## InGa3As4 (space group Pm-3m)
MACE-MPA-0 (machine-learned potential) results
remark: doubtful: the cell and its end members may not have kept one structure
enthalpy of mixing ΔH_mix from the Fm-3m end members InAs and GaAs: 37.90 meV atom⁻¹